DFT results

Formula	Symmetry	Case	Theory	Closest O-Si contact [angstrom]	off-center displacement of O [angstrom]
NiSi	Pnma	F-O pair (F off-centre on a vacant Si site and O off-centre on a vacant Ni site), MnP type structure, 96-site supercell, 2.45 Å apart, on lattice sites 2.31 Å apart, sharing no host neighbours, F beside 3 Ni, O beside 2 Si	r2SCAN meta-GGA	1.67	1.07